Computed values

Q: What does DD-PBE0 on HSE06 geometries give for Al on the Ti site neighboring F on the O site in anatase TiO2 (I41/amd) (charge +1, spin 1/2, about C1 symmetry, nucleus: F with 1 Al at 1.90 Å and 2 Ti at 2.12 to 2.29 Å, part of the defect, 2.6 Å from the atom with the most spin) (remark: a lower, rearranged state exists)?
A: The a_iso(¹⁹F) is 22.4 MHz, the ¹⁹F dipolar hyperfine coupling T (A∥ = A_iso + 2T) is 24.7 MHz and the ∫(ρ↑ − ρ↓) dV over the atom's Voronoi cell is 0.012 electrons.

Task: estimate the DD-PBE0 on HSE06 geometries result for F on the N site neighboring Fe on the Ga site in wurtzite GaN (P63mc) (charge +1, spin 2, about Cs symmetry, nucleus: F with 3 Ga at 2.09 to 2.14 Å, part of the defect, 2.68 Å from the atom with the most spin).
Answer: a_iso(¹⁹F) -29.7 MHz, ¹⁹F dipolar hyperfine coupling T (A∥ = A_iso + 2T) 2.14 MHz and ∫(ρ↑ − ρ↓) dV over the atom's Voronoi cell -0.003 electrons

Task: estimate the r²SCAN on HSE06 geometries result for F on the O site neighboring N on the O site in MgO (Fm-3m) (charge +1, spin 1/2, about C2 symmetry, nucleus: F with 6 Mg at 2.17 to 2.25 Å, part of the defect, 2.98 Å from the atom with the most spin) (remark: in a test radical the isotropic part was over 25% off the all-electron value).
Answer: a_iso(¹⁹F) -15.1 MHz and ¹⁹F dipolar hyperfine coupling T (A∥ = A_iso + 2T) 0.64 MHz

Task: estimate the HSE06 hybrid DFT result for a Si-on-C antisite defect neighboring an interstitial F atom in 4H-SiC (4H polytype, charge 0, spin 1/2, on the hexagonal site of C, about Cs symmetry, nucleus: F with 4 Si at 1.90 to 2.07 Å, part of the defect, 1.9 Å from the atom with the most spin) (remark: this charge is never the stable one; in a test radical the isotropic part was over 25% off the all-electron value).
Answer: a_iso(¹⁹F) 350 MHz and ¹⁹F dipolar hyperfine coupling T (A∥ = A_iso + 2T) 142 MHz

Q: What does HSE06 hybrid DFT give for F on the O site neighboring N on the O site in rutile SnO2 (charge +1, spin 1/2, about C2v symmetry, nucleus: F with 3 Sn at 2.16 to 2.24 Å, part of the defect, 2.66 Å from the atom with the most spin) (remark: in a test radical the isotropic part was over 25% off the all-electron value)?
A: The a_iso(¹⁹F) is -32.7 MHz and the ¹⁹F dipolar hyperfine coupling T (A∥ = A_iso + 2T) is 2.97 MHz.

Q: What does DD-PBE0 on HSE06 geometries give for F on the O site neighboring N on the O site in HfSiO4 (I41/amd) (charge -1, spin 1/2, about Cs symmetry, nucleus: F with 2 Hf at 2.04 to 2.29 Å, part of the defect, 2.57 Å from the atom with the most spin) (remark: this charge is never the stable one)?
A: The a_iso(¹⁹F) is -4.08 MHz, the ¹⁹F dipolar hyperfine coupling T (A∥ = A_iso + 2T) is 1.04 MHz and the ∫(ρ↑ − ρ↓) dV over the atom's Voronoi cell is 0.000 electrons.

Task: estimate the r²SCAN on HSE06 geometries result for C on the O site neighboring F on the O site in α-Al2O3 (charge +1, spin 1, about C1 symmetry, nucleus: F with 2 Al at 1.87 to 1.97 Å, part of the defect, 2.74 Å from the atom with the most spin) (remark: the ground state is unsure; in a test radical the isotropic part was over 25% off the all-electron value).
Answer: a_iso(¹⁹F) -0.93 MHz and ¹⁹F dipolar hyperfine coupling T (A∥ = A_iso + 2T) 5.31 MHz

Task: estimate the HSE06 hybrid DFT result for F on the O site neighboring Y on the Zr site in monoclinic ZrO2 (charge +1, spin 1/2, on the O site with 3 Zr at a mean 2.09 Å, about C1 symmetry, nucleus: F with 2 Zr at 2.13 to 2.29 Å and 1 Y at 2.23 Å, part of the defect, 2.82 Å from the atom with the most spin) (remark: in a test radical the isotropic part was over 25% off the all-electron value).
Answer: a_iso(¹⁹F) 3.72 MHz and ¹⁹F dipolar hyperfine coupling T (A∥ = A_iso + 2T) 6.47 MHz

Task: estimate the HSE06 hybrid DFT result for F on the O site neighboring Zr on the Hf site in polar orthorhombic HfO2 (Pca21) (charge 0, spin 1/2, on the O site with 3 Hf at a mean 2.10 Å, about C1 symmetry, nucleus: F with 1 Zr at 2.21 Å, 2 Hf at 2.24 to 2.26 Å and 1 O at 2.45 Å, part of the defect, 2.21 Å from the atom with the most spin) (remark: the electron may be partly the host's own; in a test radical the isotropic part was over 25% off the all-electron value).
Answer: a_iso(¹⁹F) -3.88 MHz and ¹⁹F dipolar hyperfine coupling T (A∥ = A_iso + 2T) 8.78 MHz

Task: estimate the DD-PBE0 on HSE06 geometries result for F on the O site neighboring Si on the Ge site in α-quartz GeO2 (P3121) (charge 0, spin 1/2, about C1 symmetry, nucleus: F with 1 Si at 1.60 Å, part of the defect, 2.54 Å from the atom with the most spin) (remark: this charge is never the stable one).
Answer: a_iso(¹⁹F) 666 MHz, ¹⁹F dipolar hyperfine coupling T (A∥ = A_iso + 2T) 88.0 MHz and ∫(ρ↑ − ρ↓) dV over the atom's Voronoi cell 0.094 electrons